- NbWS<sub>4</sub>, neutral niobium vacancy (V<sub>Nb</sub>) in a sheet, pure-element reservoirs, 36-atom supercell: DFT-PBE formation energy E<sub>f</sub> 6.89 eV
- monoclinic SrTiO<sub>3</sub> [Pm], neutral oxygen self-interstitial (O<sub>i</sub>), pure-element reservoirs, 30-atom supercell: DFT-r2SCAN (remark: doubtful: it includes the strain energy of another functional's geometry) formation energy E<sub>f</sub> 1.71 eV
- Si5C [P-6m2], neutral C vacancy, 36-atom cell, Si-rich: LAK (remark: doubtful: it includes the strain energy of another functional's geometry) formation energy E<sub>f</sub> 2.34 eV
- monoclinic HfZr<sub>4</sub>C<sub>2</sub>N<sub>3</sub> [Cm], neutral nitrogen vacancy (V<sub>N</sub>) (site 3 of 3), pure-element reservoirs, 30-atom supercell: PET-OMat-S (machine-learned potential) formation energy E<sub>f</sub> 3.35 eV